DFT results

Within r2SCAN, a Ga dangling bond (backed by two As and one O) near the interface of Al2O3 on cation-terminated In0.5Ga0.5As(001) (0.3 Å into the In0.5Ga0.5As from interface 2, the lower cation-terminated (001) face of In0.5Ga0.5As against Al2O3) (remark: one site in one model; one charge is only metastable; the same calculation in HSE06 failed its lab check on Si and SiC) is found to have a (+1/0) charge transition level above the VBM of In$_{0.5}$Ga$_{0.5}$As of 0.87 eV.